With r2SCAN, we obtain for an O atom (bonded to 2 In and 1 Ga; 3.89 Å from the defect) at interstitial H (charge +1; as a hydroxyl; nearest metals Zn at 2.4 Å, In at 2.6 Å, In at 2.7 Å, In at 2.8 Å and In at 2.8 Å) in InGaZnO<sub>4</sub> (amorphous, quench rate = 3 K/ps) (remark: such values missed their lab check; a learned potential made the glass) an oxygen-17 quadrupolar coupling C_Q of 5.63 MHz and an electric field gradient asymmetry parameter of 0.04.